DFT results

Compound & Symmetry & System & Method & Remark & Result \\
\hline
Cr$_4$Al$_3$ & I4/mmm & - & PBEsol & - & D(E) averaged from about 0.4 eV below to about 0.4 eV above E$_F$ 0.577 states/eV per atom; spin polarization P close to the Fermi level -0.79 %; maximum local spin moment 0.783 Bohr magnetons \\
Mo5Al3 & I4/mcm & (001) surface, 8.8 Å film & r2SCAN & - & D(E) averaged from about 0.2 eV below to about 0.2 eV above E$_F$ 0.637 states/eV per atom \\
Zr6PtGe2 & P31m & neutral Zr vacancy (4-fold site), 27-atom cell & TM & - & D(E) averaged from about 0.4 eV below to about 0.4 eV above E$_F$ 0.954 states/eV per atom \\
Sc4Ru3In & P4/mmm & Ti substituting for Sc, 1 in 16 & r2SCAN & - & D(E) averaged from about 0.4 eV below to about 0.4 eV above E$_F$ 0.494 states/eV per atom \\
MgTi$_4$S$_8$ & R$\bar{3}$m & Cl substituting for S ($\mathrm{Cl_{S}}$) (3-fold site), 1 of 32 replaced & GFN1-xTB (tight binding) & doubtful: it relaxed to a cell whose proportions differ from the given one's by over 8% & D(E) averaged from about 0.4 eV below to about 0.4 eV above E$_F$ 1.933 states/eV per atom \\
(11$\bar{2}$0) CrAlF$_6$ surface & R$\bar{3}$ & film thickness 12.4 Å & PBEsol & - & net spin moment 0.4 μB/atom \\
Rh3Te8 & R-3 & - & MVS & - & D(E) averaged from about 0.4 eV below to about 0.4 eV above E$_F$ 0.312 states/eV per atom \\
ordered Mg$_{0.25}$Cd$_{0.5}$Zn$_{0.25}$Te & Cm & - & HSE06 & - & computed E$_g$ 2.0 eV \\
Hf2Cu3Ga & Fmmm & neutral Ga vacancy, 36-atom cell, from the pure elements & r2SCAN & - & ΔE$_f$ 2.3 eV \\
dihafnium silicide (Hf$_2$Si) & I4/mcm & (100) surface plane, film thickness 13.0 Å & r2SCAN & - & WF 2.9 eV \\
Ti$_2$In$_2$N & R$\bar{3}$m & neutral N interstitial ($\mathrm{N_{i}}$), supercell of 35 atoms & HSEsol & - & D(E) averaged from about 0.4 eV below to about 0.4 eV above E$_F$ 0.342 states/eV per atom \\
FeCuO3 & R-3 & - & PET-OMat-S+D3(BJ) (machine-learned potential) & not the ground state & lowest ω$_{opt}$(Γ) (< 0 if imaginary) 173.7 cm^-1 \\
ZrSnTe$_4$ & Imma & - & MACE-MPA-0 (machine-learned potential) & - & incompressibility 16 GPa \\
Au$_6$In$_3$Sb$_2$ & P2$_1$/c & - & PET-OMat-S (machine-learned potential) & without LO-TO splitting & highest-frequency Γ mode without LO–TO splitting 151 cm^-1 \\
(10$\bar{1}$1) Ni$_3$Sn$_4$ surface & R$\bar{3}$m & film thickness 10.5 Å & PBEsol & - & WF 4.4 eV \\
(100) InGa$_2$As$_3$ surface & C2 & film thickness 18.4 Å & r2SCAN & - & IP 5.1 eV \\
L12 TiIr$_3$ & - & La substituting for Ti ($\mathrm{La_{Ti}}$), 1 of 8 replaced & HSEsol & - & D(E) averaged from about 0.4 eV below to about 0.4 eV above E$_F$ 0.535 states/eV per atom \\
Ba$_2$Cu$_2$BiS$_5$ & C2/m & - & PET-MAD-S 1.6 (machine-learned potential) & - & lowest ω$_{opt}$(Γ) (< 0 if imaginary) 50.38 cm^-1 \\
(010) YScSb$_2$ surface & Pmmn & film thickness 12.0 Å & HSE06 & doubtful: it includes the strain energy of another functional's geometry & surface energy 0.5 J/m^2 \\
Ta$_9$Nb$_2$ & C2/m & - & PET-OMAD-S (machine-learned potential) & - & E$_{form}$ 0.0 eV per atom \\
BaLaNO & Pmc21 & - & rVV10 & doubtful: it relaxed to a cell whose proportions differ from the given one's by over 8% & E$_{form}$ -2.0 eV per atom \\
(10$\bar{1}$1) PtAg$_2$ surface & P$\bar{3}$m1 & film thickness 4.6 Å & r2SCAN+SOC & - & D(E) averaged from about 0.2 eV below to about 0.2 eV above E$_F$ 0.479 states/eV per atom \\
(100) PtSnSe surface & Pca2$_1$ & film thickness 9.4 Å & HSEsol+SOC & doubtful: it includes the strain energy of another functional's geometry & surface energy 1.1 J/m^2 \\
BaO8Cl2 & Fddd & F substituting for O (2-fold site), 1 in 32 & r2SCAN+D4 & - & computed largest spacing between adjacent energy levels near the Fermi level 4.531 eV; computed occupied-unoccupied gap 1.429 eV \\